First-principles data

1. HF-assisted Si-O hydrolysis step in aqueous etching of SiO2 (modeled by the Si(OH)2F-OSi(OH)3 cluster), 3 additional explicit H₂O, etchant at 1 mol L⁻¹, associative reaction path: ωB97M-V/SMD//B3LYP-D4 (remark: this method missed its lab check) gas-phase electronic contribution to ΔG‡ at 25 °C -10.8 kJ mol⁻¹, continuum solvation contribution to the Gibbs energy of activation at 25 °C -11.6 kJ mol⁻¹, ZPE contribution to ΔG‡ at 25 °C 15.1 kJ mol⁻¹, thermal enthalpy contribution to ΔG‡ at 25 °C -9.1 kJ mol⁻¹, −TΔS‡ at 25 °C 76.6 kJ mol⁻¹
2. monoclinic HfO2 (P2_1/c), Cu at an interstitial site neighboring substitutional S on the O site, charge +2, spin 1/2, on the O site with 3 Hf at a mean 2.08 Å, about C1 symmetry, nucleus: Hf with 7 O at 2.06 to 2.21 Å and 1 Cu at 2.61 Å, 2.61 Å from the atom with the most spin: DD-PBE0 on HSE06 geometries ∫(ρ↑ − ρ↓) dV over the atom's Voronoi cell -0.005 electrons
3. CF2O* dissociation to CFO* + F* at the (100) surface of rhodium: optB88-vdW//rev-vdW-DF2 (remark: the same calculation in rev-vdW-DF2 missed its lab check) activation barrier relative to the adsorbed reactant 0.10 eV, transition-state level on the energy profile, with the gas-phase reactant as zero -0.69 eV
4. (OH + H)/Si(100)-(2×1) at one pair per dimer with all OH along the same edge of the row, reaction O-H* + AlMe2(OiPr) → O-AlMe(OiPr)* + CH4 (first ligand exchange), periodic cell with a 1.18 nm² cross section: RPBE//r2SCAN+rVV10 (remark: not checked against measurements) initial-state adsorption energy ΔE_ads (negative if energetically favourable) -0.24 eV, reaction energy from separated reactants to separated products -1.37 eV, energy of the separated products relative to the separated reactants for the best site identified -1.70 eV, energy of the adsorbed products relative to the separated reactants, prior to desorption -1.23 eV, desorption energy of the gas-phase product -0.14 eV
5. AlCo (Pm-3m), helium trapped by the cobalt vacancy: r2SCAN+rVV10 on rescaled r2SCAN geometries (remark: not checked against measurements; run without spin, though r2SCAN would give the crystal moments) base-10 logarithm of the number of vacancies per host atom needed to bind half of the helium atoms at 100 °C -51.2, base-10 logarithm of the number of vacancies per host atom needed to bind half of the helium atoms at 400 °C -28.3, base-10 logarithm of the number of vacancies per host atom needed to bind half of the helium atoms at 800 °C -17.7
6. SiO2-on-silicon system with (001) substrate orientation, added P atom (bonded to 1 O at 1.64 Å and 2 Si at 2.29 Å; 1.1 Å into the Si from the interface) at a Si dangling bond (backed by two Si and one O) with P in place of the Si (charge 0; 1.1 Å into the Si from the interface) in a stack: r2SCAN ΔSCF on HSE06 geometries (remark: atoms' shifts narrowly missed their lab check; one small model of the interface) P 2p3/2 peak position in binding energy (zero at the Si VBM, one-point experimental calibration) 129.77 eV
7. amorphous In-Ga oxide (In:Ga = 1:5), O atom (bonded to 1 In and 2 Ga; 3.20 Å from the defect) (the higher in coupling of 2 such) at an O vacancy (charge 0; the missing O was bonded to 3 Ga; nearest metals Ga at 1.4 Å, Ga at 1.6 Å, Ga at 2.8 Å, Ga at 3.2 Å and Ga at 3.4 Å): HSE06 on r2SCAN geometries (remark: such values missed their lab check; a learned potential made the glass) ¹⁷O quadrupolar coupling constant C_Q 5.51 MHz
8. (CH3)2NNH2* dissociation to CH3N(CH2)NH2* and H* on Ru(0001) with 1.9 preadsorbed methylcyclopentadienyl groups per nm², simulation cell of 1.59 nm² in the surface plane: harmonic transition-state theory on r2SCAN+rVV10//rev-vdW-DF2 (remark: the same calculation in rev-vdW-DF2 missed its lab check on clean surfaces' barriers; may be too fast, as any rise to the separated fragments isn't counted) 200 °C forward rate constant, log10(k/s⁻¹) 7.9, 300 °C forward rate constant, log10(k/s⁻¹) 8.7, 400 °C forward rate constant, log10(k/s⁻¹) 9.3
9. amorphous SiO2 slab bearing 4.1 OH per square nanometer of surface, band of the bend of OH bonded to Si (mixed with the Si-O stretch of OH bonded to Si; the lower in wavenumber of 2 such; one mode per cell) at the reacting site before the step O-H* + O-Hf(C5H5)(NMe2)2* → (O)2Hf(C5H5)(NMe2)* + HNMe2 (earlier: HfCp(NMe2)3 binds at O-H and loses NMe2 as HNMe2), lateral cell size 1.5 nm²: DFT-PBEsol (remark: such values missed their lab check in r2SCAN+rVV10; one small patch, and a learned potential made the glass) harmonic frequency 1070 1/cm
10. CHCHCHCC* → C2H2* + CHCC* on Hf/N-terminated HfN(100): rev-vdW-DF2 (remark: not checked against measurements) reaction energy at infinite separation of the adsorbed species 0.96 eV
11. diffusion of the pair of substitutional Mg and a vacancy on Ni sites along the (011) twin boundary in MnP-type NiSi: RPBE (remark: not checked against measurements; a path might leave an antisite behind) migration barrier along [100] 1.79 eV, migration barrier along [01-1] 2.27 eV, lowest-direction migration energy relative to bulk -0.29 eV, migration barrier in the easiest direction minus the bulk's, plus the segregation energy -1.14 eV
12. cleavage of the Hf–O bond of the hafnium silicate cluster model Hf(OSiH3)2(OH)-OSiH3 by HF2⁻ in water, 3 extra explicit H2O, [etchant] = 1 M, incoming ligand coordinates to the metal first: LC-ωPBE-D3(BJ)/SMD//B3LYP-D4 (remark: this method missed its lab check; the change with temperature is unreliable; the metal has fewer neighbors than in many solids, so may react far more easily than its film; the metal may hold too few waters; ωB97M-V's barriers on metals are below measured ones; forms with a further bridge, which can be much lower, were left out) log10 of the per-bond transition state theory rate in s⁻¹ at 80 °C in 1 M etchant 3.2
13. amorphous HfO2/amorphous In2O3 heterostructure, O atom (bonded to 1 H at 0.98 Å and 3 In at 2.19 to 2.28 Å; bonded to the added H; 3.1 Å into the amorphous In2O3 from the interface) at an In vacancy with added 3 H (charge +6; 3.0 Å into the amorphous In2O3 from the interface) in a stack: HSE06 ΔSCF (remark: atoms' shifts narrowly missed their lab check; one small model of the interface; includes a wider rearrangement of the stack; an unsure alignment) defect-induced shift in the O 1s binding energy of the same atom 2.73 eV
14. C (Fd-3m), Mg–vacancy pair, charge -2, spin 1, about D3d symmetry, nucleus: C with 4 C at 1.50 to 1.55 Å, 1.5 Å from the atom with the most spin, mean of 6 alike: DD-PBE0 on HSE06 geometries A_iso(¹³C) -4.67 MHz, axial component b of the carbon-13 hyperfine tensor (A∥ = a + 2b) 0.40 MHz, ∫(ρ↑ − ρ↓) dV over the atom's Voronoi cell -0.002 electrons
15. monoclinic ZrO2 (P21/c), Ge on Zr's site next to Ti on Zr's site, in its lowest form at each charge: DFT-HSE06 (remark: the pair may not be bound; the supercell may bias an open shell's anisotropy; not checked against measurements) change in defect formation energy at -1.5% volumetric strain under hydrostatic deformation, charge state -3, Fermi level at the VBM 181 meV, change in defect formation energy at +1.5% volumetric strain under hydrostatic deformation, charge state -3, Fermi level at the VBM -131 meV, formation energy at -2% (001) biaxial strain relative to the unstrained crystal, charge state -3, Fermi level at the valence band maximum 429 meV, formation energy at +2% (001) biaxial strain relative to the unstrained crystal, charge state -3, Fermi level at the valence band maximum -361 meV, formation energy change ΔE_form at the VBM for defect charge -3 (uniaxial stress ∥ [100], -1% strain) 160 meV, formation energy change ΔE_form at the VBM for defect charge -3 (uniaxial stress ∥ [100], +1% strain) -158 meV
16. hydrogen-passivated Si0.5Ge0.5(100)-2×1 surface with a single H bonded to every dimer atom, etch step (*Ge)2(*SiH)Ge• + CF4(g) → (*Ge)2(*SiH)GeF + CF3(g) (the dangling bond taking F from CF4), periodic slab with a lateral area of 1.22 nm²: r2SCAN+rVV10 (remark: its k-points omit Γ, so the gap may be too wide; one random arrangement of the alloy) vacuum-referenced energy of the slab's lowest unoccupied state after reaction and desorption of any volatile product -3.73 eV